Simulation summary

NaAlSe2 (space group I-42d) by evGW0@r2SCAN => calculated VBM–CBM gap 4.47 eV